- NaAgO (I4/mmm), [001] axis strained by +2%, remaining dimensions unchanged: HSE06@PBE calculated band gap 2.4 eV